DFT results

| Formula | Symmetry | System | Theory | Remark | Result |
|---|---|---|---|---|---|
| tetragonal Y4InGa3Al8 intermetallic | I4/mmm | - | DFT-LDA | - | density of states within about 0.4 eV of the Fermi level 0.353 states/eV per atom |
| cubic V6CrGa intermetallic | Pm-3 | indium at the gallium position (In_Ga), substitution level 1/4 | TM | - | density of states within about 0.4 eV of the Fermi level 1.100 states/eV per atom |
| Au6Si | P4/mmm | - | r2SCAN meta-GGA | - | density of states within about 0.4 eV of the Fermi level 0.304 states/eV per atom |
| Ni2CuTeS5 | Cm | - | DFT-LDA | - | density of states within about 0.4 eV of the Fermi level 0.561 states/eV per atom |
| cubic platinum germanide Pt7Ge | Fm-3m | neutral platinum vacancy defect (Vac_Pt) (next to 2 Ge and 10 Pt), cell size N_atoms = 32 | vdW-DF-cx | - | density of states within about 0.4 eV of the Fermi level 0.938 states/eV per atom |
| orthorhombic Hf2BN | Cmcm | neutral hafnium vacancy defect (Vac_Hf) (5-fold site), cell size N_atoms = 32 | MVS | - | density of states within about 0.4 eV of the Fermi level 0.235 states/eV per atom |
| hexagonal Y2RuIn3 intermetallic | P6_3/mmc | - | r2SCAN meta-GGA | - | density of states within about 0.4 eV of the Fermi level 0.525 states/eV per atom |
| rhombohedral Ta2VFe3 intermetallic | R-3m | neutral vanadium-on-iron antisite, cell size N_atoms = 24 | DFT (PBEsol) | - | density of states within about 0.4 eV of the Fermi level 1.201 states/eV per atom; spin polarisation near the Fermi level -6.98 %; net spin moment of the cell 7.536 μB; largest spin moment on one atom 0.766 μB |
| Zr3Al2 | P42/mnm | - | rMS-RPBEl | - | density of states within about 0.4 eV of the Fermi level 0.997 states/eV per atom |
| tetragonal PtNiCu2 intermetallic | I4/mmm | - | r2SCAN meta-GGA | doubtful: the cells may be in different spin or electronic states, so their differences needn't come from the stated change | density of states within about 0.4 eV of the Fermi level 1.225 states/eV per atom |
| tetragonal Ti2Pt2Pd intermetallic | P4/mbm | zinc at the platinum position (Zn_Pt), substitution level 1/12 | HSE06 hybrid DFT | - | density of states within about 0.4 eV of the Fermi level 0.367 states/eV per atom |
| VTaCSe2 | - | two-dimensional structure | GAM | - | density of states within about 0.4 eV of the Fermi level 0.297 states/eV per atom |